First-principles data

Formula	Space group	System	Theory	Remark	Result
K2Pb2AsSb	P3m1	Se substituting for Sb, 1 in 4	r²SCAN	-	lattice constant a 4.435 Å; lattice constant c 12.59 Å; mean distance from the doped site to its 3 nearest neighbours 2.931 Å; change in volume per atom -0.203 %
beta-tungsten monoboride	#63	(100) surface, 6.3 Å film	r²SCAN	-	mean distance to the nearest neighbour 2.054 Å; distance between the film's outermost nuclei 4.773 Å; shortest distance between two atoms 1.813 Å
W4Mn	#87	(100) surface, 3.4 Å film	HISS	-	density of states within about 0.2 eV of the Fermi level 0.624 states/eV per atom; spin polarisation near the Fermi level -29.03 %; largest spin moment on one atom 4.267 μB
In8Te2Se3S3	-	neutral Se antisite on the In site (site 7 of 8) in a sheet, 32-atom cell	HSE06	doubtful: the cell, or its vacuum, may be too small for this result	ionization energy 5.68 eV
Cd3Zn3S2Se4	Pm	neutral H interstitial, 24-atom cell, from the pure elements	r²SCAN	-	defect formation energy 2.35 eV
cubic double perovskite strontium aluminum niobate	-	Y substituting for Nb, 1 in 4	PET-OMat-S (machine-learned potential)	-	substitution energy 2.90 eV
Sc4Te4Se	C2/m	I substituting for Te (5-fold site), 1 in 12	HSE06	-	substitution energy 0.81 eV
Rb3FeO3	#12	F substituting for O (5-fold site), 1 in 12	HSE06	-	calculated widest gap near the Fermi level 2.460 eV; calculated gap between filled and empty levels 2.460 eV; net spin moment of the cell 1 μB; largest spin moment on one atom 3.860 μB